First-principles data

crystal & case & functional & remark & quadrupole coupling C_Q of ⁶⁷Zn [MHz] & field-gradient asymmetry η \\
\hline
amorphous Ga-Zn-O with Ga:Zn = 2:1 & Zn atom (bonded to 4 O at 1.91 to 2.03 Å), melt-quench model no. 1, without defects & DFT (r2SCAN) & such values missed their lab check; a learned potential made the glass & -19.6 & 0.39 \\